r²SCAN+D3(BJ) run on trigonal HfZrPtTe6 (P3m1, #156), neutral vacancy on the tellurium sublattice (site 5 of 6), 36-atom cell finished: density of states within about 0.4 eV of the Fermi energy = 0.299 states/eV per atom
DFT-PBEsol run on orthorhombic Ti2TaSi6 (C222, #21), neutral tantalum-on-titanium antisite, 36-atom cell, from the pure elements finished: defect formation energy = 0.10 eV
DFT-r2SCAN run on kesterite Cu2ZnSnSe4 (I-4), Mo substituting for Sn, 1 in 4 finished: a = 5.680 angstrom, unit cell dimension c = 11.31 angstrom, average distance from the dopant site to its 4 nearest neighbors = 2.457 angstrom, per-atom volume change ΔV/V0 = -1.265 %
DFT-HSE06 run on HfIr8 (I4/mmm), (100) surface, 8.2 Å film (remark: doubtful: it includes the strain energy of another functional's geometry) finished: surface formation energy = 3.22 J m⁻²
MVS run on cubic AgBC4P4 (P-43m, #215) finished: calculated band gap Eg = 3.54 eV
DFT-r2SCAN run on monoclinic ordered RbCl0.8I0.2 (C2/m, #12) finished: cell volume per atom = 38.8 Å3/atom
DFT-r2SCAN run on Ca2Ir4ZnGe3 (C222), Ga substituting for Ge (5-fold site), 1 in 9 finished: energy of substitution = 0.21 eV
DFT-PBEsol run on tetragonal ZrRhAg2(100) (I4/mmm, #139), 5.7 Å film finished: calculated band gap Eg = 0.00 eV
GW (G0W0@r²SCAN) run on KTeOF3 (P21), In substituting for Te, 25% In (remark: doubtful) finished: calculated maximum bandgap in the neighbourhood of the Fermi energy = 5.272 eV
DFT-HSE06 run on rhombohedral Li2CaMgCl6 (R3, #146), substitutional silver on the magnesium site, 1 in 4 finished: calculated maximum bandgap in the neighbourhood of the Fermi energy = 5.152 eV, calculated energy gap between occupied and unoccupied states = 0.937 eV, total magnetic moment per cell = 1 Bohr magnetons, maximum site-projected spin moment = 0.428 Bohr magnetons
DFT (LDA) run on Ba2Ag2AsSb (P-6m2), neutral Ba vacancy, 24-atom cell, from the pure elements (remark: doubtful) finished: defect formation energy = 4.05 eV
SevenNet-0 (machine-learned potential) run on cubic Ni6In2N(111) (Fm-3m, #225), 4.3 Å film finished: surface formation energy = 0.81 J m⁻²